Computed values

NH2 adsorbed on amorphous HfO2 with 6.7 F per nm², coverage 0.84 per nm², intact by ωB97M-V//r2SCAN+rVV10 (remark: not checked against measurements; one small patch, and a learned potential made the glass; the surface is metastable, as it has a lower form; a bond of the surface opens) => adsorption energy (negative if bound) -1.29 eV
ZnO, complex of a vacancy on the oxygen sublattice and interstitial hydrogen (V_O–H_i), net spin 1 μB at charge +2 and 0 μB at charge +1, in a metastable form at charge +1 by HSE06 (remark: one charge is never the lowest (negative U); the pair isn't bound at some charges; such values missed their lab check) => emission width at 0 K (electron capture at charge +2) 0.36 eV
cation–anion codoped Pca2₁ HfO2 (Y on 6.25% of cation sites, F on 3.12% of anion sites), stress-free, one quasi-random Hf30Y2O62F2 cell by GGA-PBEsol (remark: not checked against measurements) => Hill bulk modulus 214 GPa, Hill shear modulus 108 GPa
TiSi2 (Fddd, no. 70), neutral vacancy on the silicon sublattice (VSi), removed Si referred to the pure element by PBEsol on rescaled r2SCAN geometries (remark: not checked against measurements) => defect formation energy 2.92 eV
hydrogenated amorphous silicon carbide (SiC:H) with 42% H (modelled as Si40C44H60), reaction Si-H + H2O → Si-OH + H2 of one molecule with one Si-H bond, at one 1.49 Å bond picked for a low transition state, with the attacked Si bonded to H at 1.49, C at 1.86, C at 1.90 and C at 1.92 Å, and the leaving H to 1 Si, with the molecule beside it, before it reacts by r2SCAN+rVV10 (remark: the glass is a bond-switching model) => distance from the attacked Si to the leaving H 1.49 Å, distance from the attacked Si to the molecule's O 3.79 Å, distance from the molecule's O to the transferred H 0.97 Å, distance from the leaving H to the transferred H 3.16 Å
CaPdCd (Pnma, no. 62), r2SCAN structure, axes b < a < c by LAK + Boltzmann transport with a constant mean free path (remark: the same calculation in r2SCAN missed its lab check) => apparent carrier density from the size of the mean Hall coefficient at 295 K 3.72 ×10²² cm⁻³, Hall mobility at 295 K per nm of mean free path 1.09 cm²/(V s)
a 6-atom Sn cluster on bare α-Al2O3(0001), unreacted with the surface by HSE06+D3(BJ)//r2SCAN+rVV10 (remark: the same calculation in r2SCAN+rVV10 missed its lab check; the program warned about an electronic state; the flat form isn't level) => energy of the heaped or upright form less the flat-lying form -0.31 eV
rearranged form of amorphous SiO2 with F, one impact of a neutral 15 eV Ar atom, incident along the normal, aimed at a point 0.1 Å from the middle of the widest gap between the top atoms, on a line that passes 1.84 Å from F 0.5 Å below the top and 1.56 Å from O 1.2 Å below the top, slab at 0 K, depths below the host's highest atom, negative above it by r2SCAN molecular dynamics (remark: the total energy wasn't well conserved; one trajectory, not a mean; a learned potential made the glass) => kinetic energy of the projectile (at 522.5 fs) 0.42 eV
Ne–Os pair (neutral atoms, isolated), lowest electronic state found, spin-unrestricted by scalar-relativistic r2SCAN => expectation value of S² (1.2 Å apart) 2.03, expectation value of S² (1.3 Å apart) 2.03, expectation value of S² (1.4 Å apart) 2.04, expectation value of S² (1.5 Å apart) 2.01, expectation value of S² (1.6 Å apart) 2.10, expectation value of S² (1.8 Å apart) 6.02
Cu (Fm-3m), free-standing 0.76 nm diameter [110] nanowire, 10 atoms per repeat, 300 K, current along the wire by r²SCAN (remark: not checked against measurements) => ballistic conductance (Fermi level shifted by -0.2 eV) 7.96 G₀, ballistic conductance (Fermi level shifted by -0.1 eV) 8.00 G₀, ballistic conductance (Fermi level shifted by +0.1 eV) 7.99 G₀, ballistic conductance (Fermi level shifted by +0.2 eV) 7.85 G₀
oxygen vacancy with 2 incorporated hydrogen atoms near the interface of amorphous SiO2 on amorphous InGaZnO4, 0.8 Å into the amorphous InGaZnO4 from interface 1 by HSE06 (remark: one site in one model; a metastable level; the passivant doesn't stay bonded at the defect; this method missed its lab check) => transition level above valence band of amorphous InGaZnO4 (+3/+2) 0.93 eV
Sb-substituted SnO2 (P42/mnm, 2.08% of the Sn sublattice, dopant concentration 5.7×10²⁰ cm⁻³), periodic array of neutral dopants, at the undoped r2SCAN lattice, no spin-orbit coupling by r²SCAN (remark: not checked against measurements) => shift of the valence band edge on doping (aligned at the host's cores) -0.021 eV, spectral weight kept by the valence band edge 98 %, share of the valence band edge on Sb 0.0 %, shift of the conduction band edge on doping (aligned at the host's cores) -0.098 eV, spectral weight kept by the conduction band edge 98 %, share of the conduction band edge on Sb 3.0 %
amorphous oxide of Ga and Zn in the atomic ratio 5:1, O atom (bonded to 3 Ga; 3.54 Å from the defect) at an O vacancy holding one H (charge -1; as H on metal; the missing O was bonded to 3 Ga; nearest metals Ga at 1.5 Å, Ga at 1.7 Å, Ga at 2.1 Å, Ga at 3.2 Å and Ga at 3.4 Å) by HSE06 on r2SCAN geometries (remark: such values missed their lab check; a learned potential made the glass; metals trap two of the electrons, and in HSE06 such forms are almost never as stable as charge +1) => quadrupole coupling C_Q of ¹⁷O 6.45 MHz
an isolated pair of neutral C and Ti atoms, lowest electronic state found, head-on collision, by centre-of-mass energy by scalar-relativistic PBE0 (remark: not checked against measurements) => distance of closest approach (at 1 eV) 1.221 Å, distance of closest approach (at 3 eV) 1.171 Å, distance of closest approach (at 10 eV) 1.061 Å, distance of closest approach (at 30 eV) 0.908 Å, distance of closest approach (at 100 eV) 0.710 Å, distance of closest approach (at 300 eV) 0.523 Å
e + WHCl2 → Cl + WHCl+ + 2e (dissociative ionization, gas phase) by r2SCAN-D4//ωB97X-D3(BJ) (remark: not checked against measurements) => thermochemical threshold energy at 0 K 12.73 eV
amorphous InGaZnO4 of low density (5.24 g/cm³), O atom (bonded to 2 In and 1 Ga at 1.85 to 2.13 Å) (the higher in coupling of 2 such), defect-free, quenched sample 8 by r2SCAN with semicore states (remark: such values missed their lab check; a learned potential made the glass) => quadrupole coupling C_Q of ¹⁷O 4.90 MHz